gaseous MnCp(C2H4)(CO)2, name: dicarbonyl(cyclopentadienyl)(ethylene)manganese | ωB97M-V//ωB97X-D3(BJ) | contribution of manganese 3d atomic orbitals to the molecular orbital holding the excess electron in the dissociated anion 39 % | contribution of carbon 2p atomic orbitals to the molecular orbital holding the excess electron in the dissociated anion 37 % | contribution of oxygen 2p atomic orbitals to the molecular orbital holding the excess electron in the dissociated anion 20 % | proportion of the fragmented anion's extra-electron orbital not accounted for by shells occupied in the isolated atoms 4 % | root-mean-square (RMS) radius of the attached electron's orbital in the fragmented anion 1.8 Å